harmonic transition-state theory on rev-vdW-DF2 predicts that the reaction Ti(N(CH3)2)Cl2* → Ti(N(CH3)2)Cl* + Cl* on N/Ti-terminated TiN(100) (remark: this method missed its lab check on barriers) has a log10 of the forward rate coefficient in s⁻¹ at 200 °C of 2.1, a log10 of the forward rate coefficient in s⁻¹ at 300 °C of 4.0, a log10 of the forward rate coefficient in s⁻¹ at 400 °C of 5.4 and a log10 of the reverse rate constant in s⁻¹ at 300 °C, per site at unit coverages of 9.9.
HSE06-D3(BJ)//r²SCAN+rVV10 predicts that the reaction O-H* + SiH3(NiPr2) → O-SiH3* + HNiPr2 (first ligand exchange) on Ge(100)-(2×1) with each dimer carrying OH on one atom and H on the other, OH always on the same side of the row (1.28 nm² surface cell) (remark: r2SCAN+rVV10 missed its lab check on barriers; a higher saddle may lie on the way) has a ΔE‡ (from the adsorbed state) of 0.53 eV and a ΔE_TS with reactants at infinite separation as reference of -0.23 eV.
GGA-PBEsol gives iron [Im-3m, no. 229] (tensile axis ∥ [111], all other σ_ij = 0) an energy relative to the unstrained structure at 1% tensile strain of 1.1 meV atom⁻¹, an energy relative to the unstrained structure at 2.5% tensile strain of 6.4 meV atom⁻¹, an energy relative to the unstrained structure at 5% tensile strain of 22.3 meV atom⁻¹, an energy relative to the unstrained structure at 7.5% tensile strain of 43.9 meV atom⁻¹, an energy relative to the unstrained structure at 10% tensile strain of 70.5 meV atom⁻¹ and an energy relative to the unstrained structure at 12.5% tensile strain of 102.5 meV atom⁻¹.
ωB97M-V without VV10//ωB97X-D3(BJ) predicts that gaseous AsO2Cl (name: chlorodioxoarsenic) (remark: not checked against measurements) has a mean static electronic polarisability of 7.22 Å^3.